Task: estimate the WC result for Ti<sub>3</sub>MgC in Pm-3m.
Answer: DOS within ~0.2 eV of E<sub>F</sub> 0.610 states/eV per atom